r2SCAN gives tetragonal CaH2GeO4 in I-42d an electron band mass of 0.44 m_0.
rVV10 gives Ge4STeSe2 in Pm an electron band mass of 0.24 m_0.
r2SCAN predicts that ScInN2 in P2/m has an electron band mass of 0.48 m_0.
LDA predicts that a sheet of Sb6STe8 in C2/m (2 layers) has an electron band mass of 0.09 m_0.